Task: estimate the r²SCAN result for WN2 (P6422, No. 181) (remark: signs depend on the cell's orientation).
Answer: optical-phonon contribution to the Pockels tensor element r41 -0.60 pm/V

Task: estimate the r²SCAN result for SrCa3Hf4O12 (Pm, No. 6) (remark: signs depend on the cell's orientation).
Answer: optical-phonon contribution to the Pockels tensor element r11 -0.68 pm/V, optical-phonon contribution to the Pockels tensor element r62 0.44 pm/V, optical-phonon contribution to the Pockels tensor element r42 -0.30 pm/V, optical-phonon contribution to the Pockels tensor element r31 0.20 pm/V, optical-phonon contribution to the Pockels tensor element r53 0.19 pm/V and optical-phonon contribution to the Pockels tensor element r51 -0.19 pm/V

Q: What does r²SCAN give for Sr2LaF7 (P3m1, No. 156) (remark: signs depend on the cell's orientation)?
A: The optical-phonon contribution to the Pockels tensor element r22 is -1.19 pm/V, the optical-phonon contribution to the Pockels tensor element r33 is -0.56 pm/V, the optical-phonon contribution to the Pockels tensor element r13 is -0.24 pm/V and the optical-phonon contribution to the Pockels tensor element r51 is 0.06 pm/V.

Q: What does r²SCAN give for Zr2Ru3Sb2 (R3m) (remark: signs depend on the cell's orientation)?
A: The optical-phonon contribution to the Pockels tensor element r33 is -1.02 pm/V, the optical-phonon contribution to the Pockels tensor element r51 is 0.58 pm/V, the optical-phonon contribution to the Pockels tensor element r22 is 0.44 pm/V and the optical-phonon contribution to the Pockels tensor element r13 is 0.30 pm/V.

Task: estimate the r2SCAN and r2SCAN+rVV10 result for W3MoTe2Se6 (P-6m2, No. 187) (remark: signs depend on the cell's orientation).
Answer: optical-phonon contribution to the Pockels tensor element r22 -0.01 pm/V

Q: What does r²SCAN give for CdZnS2 (P-4m2, No. 115) (remark: signs depend on the cell's orientation)?
A: The optical-phonon contribution to the Pockels tensor element r51 is 1.02 pm/V and the optical-phonon contribution to the Pockels tensor element r13 is 0.63 pm/V.

Task: estimate the r²SCAN result for In3GaO6 (Cmc21, No. 36) (remark: signs depend on the cell's orientation).
Answer: optical-phonon contribution to the Pockels tensor element r13 -2.18 pm/V, optical-phonon contribution to the Pockels tensor element r23 -2.23 pm/V, optical-phonon contribution to the Pockels tensor element r33 -1.53 pm/V, optical-phonon contribution to the Pockels tensor element r42 -0.60 pm/V and optical-phonon contribution to the Pockels tensor element r51 -0.26 pm/V

Task: estimate the r²SCAN result for Zn3Al2S6 (R3) (remark: signs depend on the cell's orientation).
Answer: optical-phonon contribution to the Pockels tensor element r33 -0.26 pm/V, optical-phonon contribution to the Pockels tensor element r51 0.29 pm/V, optical-phonon contribution to the Pockels tensor element r13 0.13 pm/V, optical-phonon contribution to the Pockels tensor element r11 0.34 pm/V, optical-phonon contribution to the Pockels tensor element r41 0.11 pm/V and optical-phonon contribution to the Pockels tensor element r22 -0.05 pm/V